DFT results

crystal  space group  case  theory  remark  result
monoclinic zirconium dioxide  -  Ta-for-Zr substitution neighboring a La-for-Zr substitution, most stable geometry for each charge state  DD-r²SCAN  not checked against measurements  charge-state transition level (0/−) referenced to the VBM 5.13 eV; ∂(ε(0/-1) − E_VBM)/∂P 16 meV/GPa; pressure coefficient of the (0/-1) transition level relative to the conduction band, as depth below the CBM -14 meV/GPa
amorphous SrTiO₃ network  -  reaction Sr-O + NH3 → Sr-NH2 + H-O of one molecule with one Sr-O bond, in the reaction product, at one Sr–O bond (2.41 Å) selected for a low-lying transition state, attacked Sr with 7 O neighbours, leaving O with 2 Ti and 1 Sr neighbours at 106° and 159° to the bond  r²SCAN+rVV10  a learned potential made the glass; other bonds change too; the attacked bond doesn't fully break  Sr–O distance (attacked atom to leaving atom) 2.51 angstrom; Sr–N distance (attacked atom to the molecule's N) 2.89 angstrom; r(N_mol···H_transferred) 2.39 angstrom; d(O_leaving–H_transferred) 1.01 angstrom
MoSi2  I4/mmm  K on Si's site  DFT (r2SCAN)  -  net Bader charge of potassium 0.45 e; atomic magnetic moment of potassium 0 Bohr magnetons; trace of the relaxation volume tensor 12.8 Å3; shortest K-Mo interatomic distance 2.45 angstrom; shortest K-Si interatomic distance 2.70 angstrom
a single Fe adatom on Au(100)  -  -  r²SCAN+rVV10  -  distance to the closest Au atom at the energetically most favorable site 2.52 angstrom; elevation above the unadsorbed surface's outermost atom at the energetically lowest site 1.04 angstrom; Bader charge at the preferred adsorption site 0.74 e; adatom local spin magnetic moment, magnitude, by Hirshfeld analysis at the energetically most favorable site 3.37 Bohr magnetons
the aqueous cleavage of the Si-O bond of SiF3-OSiH3 (a cluster model of SiO2) by H3PO4  -  1 further explicit water, etchant at 1 mol/L, associative path  ωB97M-V/C-PCM//B3LYP-D4  this method missed its lab check  G(INT4, adduct) − G(separated reactants) at 25 °C 42.2 kJ/mol; relative free energy ΔG of the Si–O bond-breaking transition state TS5 at 25 °C (separated reactants taken as zero) 54.9 kJ/mol; ΔG_PC relative to isolated reactants (T = 25 °C) 44.9 kJ/mol
C  Fd-3m  interstitial B, net spin 0 μB at charge +1 and 1 μB at charge 0, in a metastable form at charge +1  DD-r²SCAN  -  configuration coordinate displacement ΔQ for the +1/0 transition 0.37 amu^½ Å; maximum ionic displacement between the +1 and 0 charge states 0.04 angstrom
enol of pentane-2,4-dione adsorbed on the clean (100) face of TiC  -  not dissociated, surface concentration 0.82E14 cm-2  r²SCAN+rVV10  a bond of the surface opens  Bader net charge on the adsorbed molecule or its fragments -0.83 e; ΔΦ_ads -0.84 eV
tetragonal tungsten disilicide  I4/mmm, #139  Be-for-W substitution  DFT (r2SCAN)  not checked against measurements; may not be converged with the cell's size  solution energy of Be relative to bulk Be and bulk W 3.80 eV
hexagonal tantalum mononitride  P-6m2, #187  Ge-for-Ta substitution  DFT (r2SCAN)  -  net Bader charge of germanium 0.56 e; atomic magnetic moment of germanium 0 Bohr magnetons; trace of the relaxation volume tensor 1.1 Å3; shortest Ge-N interatomic distance 2.35 angstrom; shortest Ge-Ta interatomic distance 2.89 angstrom
bare W(110)  -  C atom (in CO; bonded to O, and to 4 W of the surface) of the adsorbed product of the step W(CO)5* → W(CO)4* + CO* (earlier: W(CO)6 dissociates at its bond to CO), coverage 0.88 per nm²  r²SCAN+rVV10  the product may have lower forms  d_C-O 1.25 angstrom; minimum adsorbate–substrate bond length d(C–W) 1.98 angstrom; max. C-W bond length (adsorbate-substrate) 2.75 angstrom; z − z(top heavy atom of the adsorbate-free surface) 1.5 angstrom
amorphous form of InGaZnO₄  -  O atom (bonded to 2 In and 2 Zn; 3.70 Å from the defect) at an O vacancy (charge +2; the missing O was bonded to 1 In and 2 Zn; nearest metals Zn at 2.0 Å, In at 2.2 Å, Zn at 2.4 Å, Ga at 2.7 Å and Ga at 2.7 Å)  DFT (r2SCAN)  such values missed their lab check; a learned potential made the glass  oxygen-17 quadrupolar coupling C_Q 4.00 MHz; quadrupolar asymmetry parameter η_Q 0.56
monolayer ZrSSe on monolayer GaSe, Se-Zr-S from the bottom, in AbbA BaC stacking  -  atomic planes listed from the bottom, A/B/C for anions, layers strained to share one in-plane unit cell  HSE06-D3(BJ) on r²SCAN+rVV10 geometries  not checked against measurements  dipole potential step (upper vacuum relative to lower vacuum) 56.0 mV